DFT results

Calculations on a Ga atom (bonded to 4 O; 3.85 Å from the defect) at an O vacancy (charge 0; the missing O was bonded to 3 In and 1 Zn; nearest metals In at 1.5 Å, In at 2.0 Å, In at 2.4 Å, Zn at 2.5 Å and Zn at 3.1 Å) in amorphous InGaZnO4 with r2SCAN (remark: such values missed their lab check; a learned potential made the glass) yield a ⁷¹Ga QCC (C_Q) of -10.8 MHz and a η (EFG) of 0.69.